First-principles data

At the PBEsol on HSE06 geometries level, a Mn-for-Si substitution in sinoite (Si2N2O) (charge -2, spin 5/2, about C1 symmetry, nucleus: Si with 1 O at 1.64 Å and 3 N at 1.64 to 1.75 Å, 3.21 Å from the atom with the most spin) (remark: the isotropic part lacks core polarization) shows an isotropic ²⁹Si hyperfine parameter A_iso of -4.64 MHz and a ²⁹Si dipolar hyperfine coupling T (A∥ = a_iso + 2T) of -0.41 MHz.